r2SCAN+rVV10 run on Pnma ZrGe(010) on I41/amd TiO2(101) (remark: this method failed a lab check: work of separation) finished: work of separation (WoS) = 1.51 J/m²
r2SCAN+rVV10 run on Rh(111) on Ga2O3(11−20) (corundum structure) (remark: this method failed a lab check: a work of adhesion's change between two substrates) finished: interfacial cleavage energy = 1.71 J/m², effective work of adhesion min(W_sep, 2γ_metal) = 1.71 J/m², contact angle θ = 111 °
r2SCAN+rVV10 run on tetragonal RuO2 (110) on top of cubic MgSe (100) (remark: this method failed a lab check: work of separation) finished: work of separation (WoS) = 1.00 J/m²
r2SCAN+rVV10 run on trigonal SrZn2As2 (0001) on top of hexagonal MnTe (0001) finished: work of separation (WoS) = 0.34 J/m², minimum interfacial distance = 2.90 Å, interface dipole barrier = -0.08 eV
r2SCAN+rVV10 run on cubic PbS (100) on top of tetragonal AlInAs2 (001) [zincblende (100)] finished: work of separation (WoS) = 0.78 J/m², minimum interfacial distance = 2.78 Å, interface dipole barrier = -0.48 eV
r2SCAN+rVV10 run on tetragonal V8N (100) on top of cubic VN (100) finished: work of separation (WoS) = 4.70 J/m², minimum interfacial distance = 1.90 Å, junction contact potential = 1.13 eV
r2SCAN+rVV10 run on cubic CuAu3 (100) on top of cubic Y3Al5O12 (100) (remark: this method failed a lab check: work of separation) finished: work of separation (WoS) = 1.38 J/m²
r2SCAN+rVV10 run on tetragonal Zn3P2 (100) on top of orthorhombic CaTiO3 (001) finished: work of separation (WoS) = 1.16 J/m², minimum interfacial distance = 1.95 Å, interface dipole barrier = 1.17 eV
r2SCAN+rVV10 run on cubic Al (111) on top of cubic Cs2TeBr6 (111) (remark: this method failed a lab check: work of separation) finished: work of separation (WoS) = 0.46 J/m²
r2SCAN+rVV10 run on cubic Al (111) on top of rhombohedral Cs2O (0001) (remark: this method failed a lab check: work of separation) finished: work of separation (WoS) = 0.42 J/m²
r2SCAN+rVV10 run on Pmmn Ag3Sn(001) on Pnma GeSe(100) (remark: this method failed a lab check: work of separation) finished: work of separation (WoS) = 0.62 J/m²
r2SCAN+rVV10 run on orthorhombic NiGe (001) on top of rhombohedral Al2O3 (01-12) (remark: this method failed a lab check: work of separation) finished: work of separation (WoS) = 0.90 J/m²
r2SCAN+rVV10 run on tetragonal TaO2 (110) on top of rhombohedral KPrS2 (0001) (remark: this method failed a lab check: work of separation) finished: work of separation (WoS) = 0.32 J/m²
r2SCAN+rVV10 run on rhombohedral BaTiO3 (11-20) on top of orthorhombic SrSnO3 (001) finished: work of separation (WoS) = 2.94 J/m², minimum interfacial distance = 2.02 Å, interface dipole barrier = -0.41 eV
r2SCAN+rVV10 run on cubic PbS (111) on top of rhombohedral YOF (0001) finished: work of separation (WoS) = 0.18 J/m², minimum interfacial distance = 2.86 Å, interface dipole barrier = 0.10 eV
r2SCAN+rVV10 run on cubic Ca4Al6O13 (100) on top of cubic GaN (100) finished: work of separation (WoS) = 2.32 J/m², minimum interfacial distance = 1.81 Å, interface dipole barrier = -1.20 eV
r2SCAN+rVV10 run on Pt(111) on In2O3(01−12) (corundum structure) (remark: this method failed a lab check: a work of adhesion's change between two substrates) finished: interfacial cleavage energy = 1.94 J/m², effective work of adhesion min(W_sep, 2γ_metal) = 1.94 J/m², contact angle θ = 94 °
r2SCAN+rVV10 run on tetragonal MgGeAs2 (100) on top of hexagonal Sc2O2S (0001) finished: work of separation (WoS) = 0.65 J/m², minimum interfacial distance = 1.91 Å, interface dipole barrier = 0.35 eV
r2SCAN+rVV10 run on tetragonal RuO2 (100) on top of orthorhombic FeP2 (010) (remark: this method failed a lab check: work of separation) finished: work of separation (WoS) = 2.18 J/m²
r2SCAN+rVV10 run on P4/mmm BaNb7O9(001) on Fm-3m ZrO2(111) (remark: this method failed a lab check: work of separation) finished: work of separation (WoS) = 1.21 J/m²
r2SCAN+rVV10 run on tetragonal WSi2 (001) on top of hexagonal Re (10-10) finished: work of separation (WoS) = 4.91 J/m², minimum interfacial distance = 2.30 Å, junction contact potential = -0.17 eV
r2SCAN+rVV10 run on cubic BaF2 (111) on top of cubic PrN (100) finished: work of separation (WoS) = 0.66 J/m², minimum interfacial distance = 2.53 Å, interface dipole barrier = -0.52 eV
r2SCAN+rVV10 run on Co (0001) bonded to La2SiO5 (100) (remark: this method failed a lab check: a work of adhesion's change between two substrates) finished: interfacial cleavage energy = 1.13 J/m², effective work of adhesion min(W_sep, 2γ_metal) = 1.13 J/m², contact angle θ = 124 °
r2SCAN+rVV10 run on Cccm SrGa2Te4(010) on P-3m1 BaMg2P2(0001) finished: work of separation (WoS) = 0.47 J/m², minimum interfacial distance = 2.90 Å, interface dipole barrier = -0.26 eV
r2SCAN+rVV10 run on Al (111) bonded to LiYF4 (112) (remark: this method failed a lab check: a work of adhesion's change between two substrates) finished: interfacial cleavage energy = 0.35 J/m², effective work of adhesion min(W_sep, 2γ_metal) = 0.35 J/m², contact angle θ = 131 °
r2SCAN+rVV10 run on tetragonal MnPt (110) on top of cubic MgPd (110) finished: work of separation (WoS) = 2.90 J/m², minimum interfacial distance = 2.56 Å, junction contact potential = 0.53 eV
r2SCAN+rVV10 run on cubic PrH2 (111) on top of orthorhombic AgCuS (100) (remark: this method failed a lab check: work of separation) finished: work of separation (WoS) = 1.91 J/m²
r2SCAN+rVV10 run on rhombohedral Sb (0001) on top of hexagonal Ta2AlC (0001) finished: work of separation (WoS) = 2.09 J/m², minimum interfacial distance = 2.71 Å, junction contact potential = -1.12 eV
r2SCAN+rVV10 run on rhombohedral KPrTe2 (10-14) on top of orthorhombic CaSc2O4 (001) finished: work of separation (WoS) = 1.02 J/m², minimum interfacial distance = 2.36 Å, interface dipole barrier = 1.13 eV
r2SCAN+rVV10 run on CuPd (110) bonded to SrO (001) (remark: this method failed a lab check: a work of adhesion's change between two substrates) finished: interfacial cleavage energy = 1.15 J/m², effective work of adhesion min(W_sep, 2γ_metal) = 1.15 J/m², contact angle θ = 114 °
r2SCAN+rVV10 run on NiAl (110) bonded to TaSi2 (11−21) finished: interfacial cleavage energy = 3.16 J/m², effective work of adhesion min(W_sep, 2γ_metal) = 3.16 J/m², contact angle θ = 54 °, vertical distance across the interface = 1.78 Å
r2SCAN+rVV10 run on hexagonal Hf (0001) on top of tetragonal ZnSnP2 (101) (remark: this method failed a lab check: work of separation) finished: work of separation (WoS) = 2.96 J/m²